First-principles data

compound	symmetry	case	theory	remark	²⁹Si a_iso [MHz]	silicon-29 dipolar hyperfine coupling constant (A∥ − A_iso)/2 [MHz]
4H-SiC	P63mc	P on C's site next to vanadium (V, which isn't a vacancy) on Si's site, 4H polytype, charge 0, spin 1, on the quasi-cubic site of C and the quasi-cubic site of Si, about C3v symmetry, nucleus: Si with 3 C at 1.86 to 1.88 Å and 1 P at 2.15 Å, 3.72 Å from the atom with the most spin, mean of 3 alike	DD-PBE0 on HSE06 geometries	the isotropic part lacks core polarization	-10.8	-1.02